Calculated properties

hydroxylated wurtzite ZnO(0001) surface with 5.6 OH per nm² in bridge sites, surface Zn atom (bonded to 3 O, and to S of the adsorbate; 1.4 Å below the adsorbate-free surface's top heavy atom) beside intact adsorbed H2S, coverage 0.92 per nm² by HSE06 ΔSCF on r2SCAN+rVV10 geometries (remark: its lab check passed, but had no case like this; the slab has an unscreened polarization field; the slab's own field lowers the top's lines by roughly 0.2 eV against the substrate's; its calibration, in a metal, may not carry over; at best metastable, as a reacted form is lower; a bond of the surface opens) → core-level Zn 2p3/2 binding energy (from the vacuum level of the adsorbate-free surface, calibrated to one measured line) 1024.56 eV